First-principles data

TlPb$_{2}$SbS$_{4}$ (#8) by DFT-r2SCAN → minimum directional electron effective mass 0.33 m_0, m*$_{e}$ along the heaviest axis 0.48 m_0, conduction-band density of states effective mass 0.87 m_0, CB to CB+1 separation ΔE at the CBM k-point 0.49 eV, smallest splitting between the lowest and next conduction bands near the conduction band minimum 0.22 eV, minimum eigenvalue of the hole effective-mass tensor 0.87 m_0
PtGaAl (#216), wavelength: 800, thickness: 10 by DFT-PBE → CIELAB chroma 45, integrated solar absorptance A$_{sol}$ of an optically flat surface 24 %, daylight transmission through a film of thickness 10 nm 59 %, spectral width of the hyperbolic region 0.00 eV
Na$_{4}$SrP$_{2}$ (#166), start: r²SCAN by G0W0@r2SCAN → min. E$_{g}$^dir (G0W0, r2SCAN start) 1.98 eV, energy difference between the lowest direct and fundamental quasiparticle gaps (G₀W₀, r²SCAN starting point) 0.02 eV
Mg2SiO4 (Fd-3m), temperature: 300, bands: hse06, carriers: electrons, doping: 19 by AMSET (r2SCAN's bands fitted to HSE06's, with spin-orbit coupling) → μ$_{n}$ at 300 K from AMSET 227 cm2/V·s, AMSET-calculated n-type mobility at 300 K along the axis with the second-highest mobility 227 cm2/V·s, relative contribution of polar optical phonons to electron scattering in the pure crystal at 300 K 92 %, intrinsic electron–polar-phonon scattering rate at 300 K 17.6 per ps, AMSET carrier mobility at an n-type doping level of 10¹⁹ cm⁻³ and T = 300 K 95 cm2/V·s, electrical conductivity at an electron concentration of 10¹⁹ cm⁻³ and 300 K (AMSET) 152 S/cm
Ca$_{2}$PCl (#166) by r2SCAN+rVV10 → conduction-band density of states effective mass 1.18 m_0, minimum directional electron effective mass 0.47 m_0, m*$_{e}$ along the heaviest axis 0.51 m_0, CB to CB+1 separation ΔE at the CBM k-point 1.78 eV, density of states effective mass of holes m$_{dh}$ 3.07 m_0, minimum eigenvalue of the hole effective-mass tensor 1.65 m_0
Sr2Cd2SbAs2 (C2/m) by r2SCAN+rVV10 → magnetic moment per atom 0.0 μB/atom
BeGa2O4 (P21/m) by r2SCAN, averaged at 300 K → average effective mass of holes 3.83 m_0
Rb$_{4}$(N$_{3}$)$_{3}$I (#139) by DFT-HSE06 → calculated electronic band gap 5.2 eV